At the r²SCAN level, hexagonal Ni7CuGe2Si2 (#189) shows a computed band gap of 0.00 eV.
At the r²SCAN level, a dilute P solute in orthorhombic platinum digermanide (#64) shows a solution energy of P of 0.52 eV, a heat of solution of phosphorus at its solubility limit of 1.20 eV, a change in supercell volume due to one P atom of -1.5 Å³ and a heat of solution at saturation minus that from the element of 0.68 eV.